First-principles data

| Crystal | Symmetry | Case | Theory | VBM depth below vacuum [eV] | experimental value |
|---|---|---|---|---|---|
| CuMgAlO3 | R3m | (11-20) surface | DFT-r2SCAN | 3.8 | - |
| Mg4ZrN4 | P-1 | (10-1) surface plane | DFT-r2SCAN | 4.2 | - |
| brizziite (sodium antimonate) | - | (0001) surface plane | r2SCAN+rVV10 | 5.6 | - |
| LaBi2O4I | P4/mmm | (001) surface | DFT-r2SCAN | 6.8 | - |
| Ge2Sb2O9 | C2/c | (110) surface plane | DFT-r2SCAN | 7.5 | - |
| ordered Cd0.5Zn0.5S | R32 | (10-14) surface plane | r2SCAN+rVV10 | 6.2 | - |
| KLa3S2F6 | P4mm | (110) surface plane | DFT-r2SCAN | 5.7 | - |
| CuInHfS4 | Imma | (110) surface | r2SCAN+rVV10 | 5.7 | - |
| Sr3Ga3Ge2TaO14 | P321 | (10-10) surface | DFT-r2SCAN | 6.3 | - |
| RbBa2AgHg2Se2S2F2 | C2/m | (010) surface plane | DFT-r2SCAN | 2.9 | - |
| MgCd3Sb8Si2Br16 | P-3m1 | (0001) surface plane | r2SCAN+rVV10 | 4.4 | - |
| K2W2O7 | Cmce | (001) surface | DFT-r2SCAN | 6.9 | - |
| ordered Cd0.8Zn0.2S | R3m | (11-20) surface plane | DFT-r2SCAN | 6.2 | - |
| TlNi2GeVO7 | R-3 | (0001) surface plane | r2SCAN+U | 5.7 | - |
| ZnTeO4 | P2/c | (010) surface plane | DFT-r2SCAN | 7.9 | - |
| α-copper(II) nitrate | - | (010) surface plane | r2SCAN+U | 7.8 | - |
| AuPO4 (gold(III) phosphate) | P4/n | (001) surface plane | r2SCAN+D4 | 7.9 | - |
| K3Sc3Te2Se4 | P-3m1 | (01-14) surface | r2SCAN+rVV10 | 4.0 | - |
| MoB2O6 | Pmn21 | (010) surface plane | r2SCAN+U+rVV10 | 8.1 | - |
| MgO | P63/mmc | (10-10) surface | DFT-r2SCAN | 4.6 | MgO (Fm-3m): ionisation energy 9.1 eV (UPS) |
| CaThSb2 | R-3m | (10-14) surface plane | DFT-r2SCAN | 4.2 | - |
| AcNbO4 | I41/a | (001) surface plane | r2SCAN+rVV10 | 6.9 | - |
| Y2Bi4O8Te | P4/mmm | (001) surface | r2SCAN+rVV10 | 5.1 | - |
| TlTaO4 | P2/c | (010) surface plane | DFT-r2SCAN | 7.1 | - |
| Bi3GeVMoO12 | Cc | (010) surface plane | DFT-r2SCAN | 7.5 | - |
| Be11CrSe12 | Fdd2 | (010) surface | DFT-r2SCAN | 5.7 | - |
| ScRhTe | P63mc | (11-20) surface plane | DFT-r2SCAN | 3.7 | - |
| Cs2PdI4 | P4/mmm | (111) surface | r2SCAN+rVV10 | 5.7 | - |
| GaAl3N4 | Pmn21 | (010) surface | r2SCAN+rVV10 | 5.9 | - |
| SnF4 (tin(IV) fluoride) | I4/mmm | (001) surface plane | r2SCAN+rVV10 | 11.3 | - |
| Cs4TeO5 | I4 | (110) surface plane | r2SCAN+rVV10 | 2.7 | - |
| YAuS2 | R-3m | (01-12) surface plane | r2SCAN+rVV10 | 5.9 | - |